Simulation summary

BEEF-vdW on rev-vdW-DF2 geometries run on hydroxylated α-Al2O3(0001) (15.3 bridging OH/nm²), ordered monolayer of the aminosilane C8H21NSi (O-H* + R-SiMe2(NMe2) → O-SiMe2R* + HNMe2, R = butyl), 3.41 molecules per square nanometre, with 2 in the computational cell (remark: not checked against measurements) finished: grafting energy per molecule from the vapour onto the ungrafted surface (favourable when negative) = 0.82 eV
BEEF-vdW on rev-vdW-DF2 geometries run on adsorbate-free anatase TiO2(101), ordered monolayer of the amine C10H6F17N (R-NH2 → RNH2*, R = 1H,1H,2H,2H-perfluorodecyl), 2.07 molecules per square nanometre, with 2 in the computational cell (remark: not checked against measurements) finished: grafting energy per molecule from the vapour onto the ungrafted surface (favourable when negative) = -1.81 eV
rev-vdW-DF2 run on pristine (-111) facet of monoclinic-phase ZrO2, ordered monolayer of the amine C18H39N (R-NH2 → RNH2*, R = octadecyl), 4.51 molecules per square nanometre, with 2 in the computational cell (remark: not checked against measurements) finished: grafting energy per molecule from the vapour onto the ungrafted surface (favourable when negative) = -2.39 eV, grafting energy per unit area from the vapour onto the ungrafted surface (negative = favourable) = -10.8 eV/nm²
r2SCAN+rVV10 on rev-vdW-DF2 geometries run on bare Cu(111), ordered monolayer of the phosphonic acid C4H11O3P (R-PO(OH)2 → RPO3* + H2, R = butyl), 5.21 molecules per nm², 2 per cell (remark: not checked against measurements; includes a rearrangement of the surface; without spin, though the layer may be magnetic) finished: grafting energy per molecule from the vapour onto the ungrafted surface (favourable when negative) = -0.78 eV
BEEF-vdW on rev-vdW-DF2 geometries run on pristine (0001) facet of Ru, ordered monolayer of the alkyne C20H38 (R-C≡CH → RCC* + ½ H2, R = octadecyl), 5.29 molecules per square nanometre, with 1 in the computational cell (remark: not checked against measurements) finished: grafting energy per molecule from the vapour onto the ungrafted surface (favourable when negative) = -3.26 eV, work function Φ of the uncoated substrate = 5.23 eV
r2SCAN+rVV10 on rev-vdW-DF2 geometries run on bare W(110), ordered monolayer of the thiol C10H5F17S (R-SH → RS* + ½ H2, R = 1H,1H,2H,2H-perfluorodecyl), 2.36 molecules per nm², 1 per cell (remark: not checked against measurements) finished: grafting energy per molecule from the vapour onto the ungrafted surface (favourable when negative) = -3.47 eV, work function Φ of the uncoated substrate = 5.01 eV
rev-vdW-DF2 run on pristine (-111) facet of monoclinic-phase HfO2, ordered monolayer of the thiol C12H23F3S (R-SH → RS* + H*, R = 12,12,12-trifluorododecyl, H* on a surface anion), 4.58 molecules per square nanometre, with 2 in the computational cell (remark: not checked against measurements; protons moved, so the layer isn't quite the equation's product) finished: grafting energy per molecule from the vapour onto the ungrafted surface (favourable when negative) = -1.87 eV, grafting energy per unit area from the vapour onto the ungrafted surface (negative = favourable) = -8.6 eV/nm²
optB88-vdW on rev-vdW-DF2 geometries run on adsorbate-free TiN(100), ordered monolayer of the thiol C2H6S (R-SH → RS* + ½ H2, R = ethyl), 4.48 molecules per square nanometre, with 2 in the computational cell (remark: not checked against measurements) finished: grafting energy per molecule from the vapour onto the ungrafted surface (favourable when negative) = -1.39 eV
rev-vdW-DF2 run on adsorbate-free Cu2O(111), ordered monolayer of the carboxylic acid C12H24O3 (R-COOH → RCOO* + H*, R = 11-hydroxyundecyl, H* on a surface anion), 3.23 molecules per square nanometre, with 1 in the computational cell (remark: not checked against measurements; a non-stoichiometric surface may be more stable; protons moved, so the layer isn't quite the equation's product; includes a rearrangement of the surface) finished: grafting energy per molecule from the vapour onto the ungrafted surface (favourable when negative) = -2.42 eV, grafting energy per unit area from the vapour onto the ungrafted surface (negative = favourable) = -7.8 eV/nm²
rev-vdW-DF2 run on bare Mo(110), ordered monolayer of the phosphonic acid C8H19O3P (R-PO(OH)2 → RPO3H* + ½ H2, R = octyl), 3.58 molecules per nm², 1 per cell (remark: not checked against measurements) finished: grafting energy per molecule from the vapour onto the ungrafted surface (favourable when negative) = -3.27 eV, grafting energy per unit area from the vapour onto the ungrafted surface (negative = favourable) = -11.7 eV/nm², work function Φ of the uncoated substrate = 4.86 eV
rev-vdW-DF2 run on pristine (0001) facet of Co, ordered monolayer of the phosphonic acid C8H19O3P (R-PO(OH)2 → RPO3* + H2, R = octyl), 3.81 molecules per square nanometre, with 1 in the computational cell (remark: not checked against measurements) finished: grafting energy per molecule from the vapour onto the ungrafted surface (favourable when negative) = -1.51 eV, grafting energy per unit area from the vapour onto the ungrafted surface (negative = favourable) = -5.8 eV/nm², work function Φ of the uncoated substrate = 5.22 eV
BEEF-vdW on rev-vdW-DF2 geometries run on (0001) plane of low quartz (α-SiO2) with a silanol number of 9.7 OH/nm² (all geminal), ordered monolayer of the aminosilane C12H29NSi (O-H* + R-SiMe2(NMe2) → O-SiMe2R* + HNMe2, R = octyl), 2.44 molecules per square nanometre, with 2 in the computational cell (remark: not checked against measurements) finished: grafting energy per molecule from the vapour onto the ungrafted surface (favourable when negative) = -0.88 eV
optB88-vdW on rev-vdW-DF2 geometries run on pristine (001) facet of monoclinic-phase WO3, ordered monolayer of the phosphonic acid C18H39O3P (R-PO(OH)2 → RPO3H* + H*, R = octadecyl, H* on a surface anion), 3.69 molecules per square nanometre, with 2 in the computational cell (remark: not checked against measurements; protons moved, so the layer isn't quite the equation's product) finished: grafting energy per molecule from the vapour onto the ungrafted surface (favourable when negative) = -4.10 eV